First-principles data

PBEsol on r2SCAN geometries predicts that the recoil ejection of F from the surface of initially clean Si(100)-p(2×2) (asymmetric dimers) with 10.2 F/nm² added (kick along the outward normal to the F atom, which has 1 F-Si bond to the surface and is outermost, 1.18 nm² cell at 0 K) (remark: the same calculation in r2SCAN missed its lab check on differences between elements' cohesive energies) has an energy cost of removing a neutral fluorine atom with all atomic positions fixed of 6.07 eV.

ωB97X-D3(BJ) predicts that gaseous HSO2⁺ (singlet, rearranged, cation of: hydridodioxosulfur) has a zero-point vibrational energy of 0.503 eV.

r2SCAN on r2SCAN+rVV10 geometries gives a C atom (in C2H6N; bonded to 3 H and N; one of 4 alike) of the adsorbed product of the step Ti(NMe2)3* → Ti(NMe2)2* + NMe2* (earlier: Ti(NMe2)4 dissociates at its bond to NMe2) on bare Ru(0001) (coverage 0.99 per nm²) (remark: the product may have lower forms) a C Bader charge (ground state) of 0.37 e, a Bader charge on C in the core-hole state, including the charge of the hole of -0.77 e, a screening electrons gained by the adsorbate with the core hole (Bader count, which overstates charge transfer) of 0.64 and an initial-state ΔBE(C 1s) range across like atoms (max − min) of 0.22 eV.

HSE06 on r2SCAN geometries gives an In atom (bonded to 5 O; 3.98 Å from the defect) at an O vacancy holding one H (charge -1; as H on metal; the missing O was bonded to 2 Ga and 1 Zn; nearest metals Zn at 1.5 Å, Ga at 1.7 Å, Ga at 2.1 Å, In at 3.3 Å and In at 3.8 Å) in low-density a-InGaZnO4 model with ρ = 5.24 g·cm⁻³ (remark: such values missed their lab check, which had only other elements; a learned potential made the glass; metals trap two of the electrons, and in HSE06 such forms are almost never as stable as charge +1) a ¹¹⁵In quadrupole coupling C_Q (eQV_zz/h) of -266 MHz.